compound	space group	system	measured	theory	remark	result
Al2O3	P21/c	(010) surface, 12.0 Å film	-	hybrid DFT (HSE06)	-	ionisation energy 8.40 eV
tetragonal GeS₂	#137	Pt substituting for Ge (Pt_{Ge}), 1 in 8	undoped GeS2 (phase not stated): band gap 3.4 eV	MVS	-	computed widest DOS gap near the Fermi level E_F 1.034 eV; computed E_LUMO − E_HOMO 0.000 eV
Cu3Ge	P63/mmc	-	-	DFT (r2SCAN)	-	formation energy 0.02 eV atom⁻¹
monoclinic W₃Ta₄Ti₄(100) surface	#12	14.4 Å film	-	DFT (LDA)	-	N(E) within ~0.2 eV of E_F 1.332 states/eV per atom
Cu2InAlSSe3	P1	neutral S vacancy, 40-atom cell, from the pure elements	-	optPBE-vdW	doubtful: it includes the strain energy of another functional's geometry	ΔE_f 2.52 eV
tetragonal SnCdTe₂	#123	-	-	hybrid DFT (HSE06)	-	computed VBM–CBM gap 0.00 eV
trigonal Ga₂MnV₃C₂	#156	-	-	PBEsol+DMFT	-	maximum dynamically screened moment of a d shell in the paramagnetic state 1.603 μ_B; largest instantaneous d-shell magnetic moment 2.449 μ_B
CsRbTe	P4/nmm	neutral Te vacancy, 24-atom cell, from the pure elements	-	SevenNet-0+D3(BJ) (machine-learned potential)	-	ΔE_f 1.59 eV